The (010) surface of Cs2PdSb2 in Cmcm (ending in Cs over CsSb2) was studied in r²SCAN+rVV10, where its mean of the two principal surface stresses (tension positive) equals 0.3 N/m. Within r2SCAN, RuLaGe3(100) surface in I4mm (outermost layer RuLaGe3, subsurface RuLaGe3) is found to have a mean of the two principal surface stresses (tension positive) of 2.1 N/m. The (100) surface of AgSnO(AsO4) in C2/c (ending in O over O and AgSnOAs) was studied in r2SCAN, where its mean of the two principal surface stresses (tension positive) equals 1.7 N/m. Pd21Ge8(100) surface in I4_1/a (outermost layer a half layer of Pd, subsurface Pd and Pd) was studied in r2SCAN, where its mean of the two principal surface stresses (tension positive) equals 1.6 N/m. The (010) surface of Sc8RhPd2 in C2/m (ending in Sc8RhPd2 over Sc8RhPd2) was studied in r2SCAN, where its mean of the two principal surface stresses (tension positive) equals 0.9 N/m. Hf5Te4(310) surface in I4/m (outermost layer Te (out of HfTe), subsurface Hf, Te, Hf (out of HfTe) and Hf) was studied in r2SCAN, where its mean of the two principal surface stresses (tension positive) equals -0.5 N/m. ZrYSb(110) surface in I4/mmm (outermost layer a half layer of Zr, subsurface YSb) was studied in r²SCAN+rVV10, where its mean of the two principal surface stresses (tension positive) equals 1.0 N/m. Within r2SCAN, VTiP(210) surface in Pnma (outermost layer P, subsurface Ti) is found to have a mean of the two principal surface stresses (tension positive) of 1.9 N/m. The (010) surface of Cu3AsS4 in Pmn21 (ending in Cu2S2 over CuAsS2) was studied in r2SCAN, where its mean of the two principal surface stresses (tension positive) equals -0.2 N/m. Within r2SCAN, the (001) surface of Y2RuZn4 in P4/nmm (ending in half a plane of Y over Y) is found to have a mean of the two principal surface stresses (tension positive) of 1.5 N/m. AlSr2BaO4F(112) surface in I4/mcm (outermost layer a half layer of Ba2Sr2O2, subsurface 2 O) was studied in r2SCAN, where its mean of the two principal surface stresses (tension positive) equals 0.1 N/m. Within r2SCAN, Pt8Co(110) surface in I4/mmm (outermost layer 3 Pt, subsurface CoPt2) is found to have a mean of the two principal surface stresses (tension positive) of 3.1 N/m.